DFT results

Compound & Symmetry & System & Functional & Result \\
\hline
Zn2Ge2P3Sb & C2 & - & r2SCAN+SOC & formation energy -0.19 eV atom⁻¹ \\
alarsite (AlAsO$_{4}$) & - & - & r2SCAN+D4 & ε$_{s}$ 5.0 \\
trigonal In$_{2}$Se & P-3m1, No. 164 & under biaxial strain of -1% in the (11-20) plane & MACE-MPA-0 (machine-learned potential) & frequency of the lowest Γ-point optical mode (negative values denote imaginary frequencies) 63.93 cm^-1 \\
L12 TaCo3 & Pm-3m & - & DFT-PBEsol & mean density of states in a window of roughly ±0.2 eV centred on E$_{F}$ 0.971 states/eV per atom; average band velocity magnitude at E$_{F}$ 2.554 10⁵ m/s \\